Calculated properties

When a free-standing (100) film of 6 cation layers cut from polar orthorhombic (Pca21) Hf0.5Zr0.5O2 (polar axis c, Hf and Zr in alternate planes, 1×2 cell, bare, doped with 1 Ta for Hf and 1 N for O per 51 Å² cell, dopants in the outermost cation layer at the face with the lower vacuum level before doping) is calculated with one-shot HSE06 on r2SCAN+rVV10 orbitals and geometries (remark: the same calculation in r2SCAN+rVV10 missed its lab check; the doped film is only metastable; the doped film is only metastable with the dopants in the middle), the segregation energy from the film's middle (negative if favorable) is -0.683 eV per Ta.